{"formula": "SrTeO3", "sg": "#11", "xc": "PBEsol", "average nearest-neighbor distance [Å]": 2.035, "lattice constant a [Å]": 4.228, "unit cell dimension b [Å]": 5.784, "β angle of the conventional unit cell [deg]": 105.4, "average distance from Sr to its 7 nearest neighbors [Å]": 2.649}
{"formula": "Fe", "sg": "#225", "case": "(001) surface, 13.6 Å thin film", "xc": "PBEsol", "remark": "doubtful", "average nearest-neighbor distance [Å]": 2.344, "extent of the slab's atomic coordinates along the surface normal [Å]": 11.75, "minimum atomic pair distance r_min [Å]": 2.323}
{"formula": "CaMgS2", "sg": "R-3m", "case": "(11-20) surface, 5.7 Å film", "xc": "PBEsol", "average nearest-neighbor distance [Å]": 2.580, "extent of the slab's atomic coordinates along the surface normal [Å]": 3.937, "minimum atomic pair distance r_min [Å]": 2.516}
{"formula": "NiPtGe2", "sg": "#26", "case": "(010) surface, 11.9 Å thin film", "xc": "LDA", "average nearest-neighbor distance [Å]": 2.368, "extent of the slab's atomic coordinates along the surface normal [Å]": 10.39, "minimum atomic pair distance r_min [Å]": 2.334}
{"formula": "SbBr3", "sg": "#12", "case": "2D form, 2-layer stack", "xc": "PBE+D3(BJ)", "average nearest-neighbor distance [Å]": 2.830, "vertical height h between the lowest and highest atoms [Å]": 9.758, "average layer-to-layer distance [Å]": 6.446}
{"formula": "TiHf2C3", "sg": "#164", "case": "(10-10) surface, 11.2 Å thin film", "xc": "PBE", "average nearest-neighbor distance [Å]": 2.155, "extent of the slab's atomic coordinates along the surface normal [Å]": 9.924, "minimum atomic pair distance r_min [Å]": 2.038}
{"formula": "CdHg", "sg": "#166", "case": "(11-20) surface, 10.6 Å thin film", "xc": "PBE", "average nearest-neighbor distance [Å]": 3.040, "extent of the slab's atomic coordinates along the surface normal [Å]": 9.382, "minimum atomic pair distance r_min [Å]": 3.004}
{"formula": "FeSi-type OsSi", "sg": "P213", "case": "(001) surface, 4.8 Å film", "xc": "PBE", "average nearest-neighbor distance [Å]": 2.445, "extent of the slab's atomic coordinates along the surface normal [Å]": 3.380, "minimum atomic pair distance r_min [Å]": 2.413}
{"formula": "rock-salt NiO", "case": "(001) surface, 6.3 Å thin film", "xc": "PBE", "remark": "not the ground state", "average nearest-neighbor distance [Å]": 2.074, "extent of the slab's atomic coordinates along the surface normal [Å]": 4.233, "minimum atomic pair distance r_min [Å]": 2.041}
{"formula": "Fe2Mn", "sg": "#164", "case": "(0001) surface, 7.1 Å thin film", "xc": "PBEsol", "remark": "doubtful", "average nearest-neighbor distance [Å]": 2.268, "extent of the slab's atomic coordinates along the surface normal [Å]": 5.982, "minimum atomic pair distance r_min [Å]": 2.141}
{"formula": "Nb2TaTiC4", "sg": "#99", "case": "(110) surface, 6.6 Å thin film", "xc": "r2SCAN", "average nearest-neighbor distance [Å]": 2.136, "extent of the slab's atomic coordinates along the surface normal [Å]": 4.612, "minimum atomic pair distance r_min [Å]": 2.074}
{"formula": "L11 NiCu", "sg": "R-3m", "case": "(10-10) surface, 5.0 Å film", "xc": "PBEsol", "average nearest-neighbor distance [Å]": 2.405, "extent of the slab's atomic coordinates along the surface normal [Å]": 4.194, "minimum atomic pair distance r_min [Å]": 2.354}
{"formula": "γ-CuTi-type AgTi", "case": "(110) surface, 8.1 Å thin film", "xc": "PBEsol", "average nearest-neighbor distance [Å]": 2.768, "extent of the slab's atomic coordinates along the surface normal [Å]": 6.084, "minimum atomic pair distance r_min [Å]": 2.714}
{"formula": "ZnMgO2", "sg": "#123", "case": "(110) surface, 12.7 Å thin film", "xc": "r2SCAN", "average nearest-neighbor distance [Å]": 2.110, "extent of the slab's atomic coordinates along the surface normal [Å]": 10.70, "minimum atomic pair distance r_min [Å]": 2.090}
{"formula": "Au3Cu", "sg": "Pm-3m", "case": "(111) surface, 9.2 Å film", "xc": "r2SCAN", "average nearest-neighbor distance [Å]": 2.767, "extent of the slab's atomic coordinates along the surface normal [Å]": 7.013, "minimum atomic pair distance r_min [Å]": 2.730}
{"formula": "γ''-FeN", "case": "(110) surface, 10.3 Å thin film", "xc": "PBEsol", "remark": "doubtful", "average nearest-neighbor distance [Å]": 1.775, "extent of the slab's atomic coordinates along the surface normal [Å]": 8.988, "minimum atomic pair distance r_min [Å]": 1.733}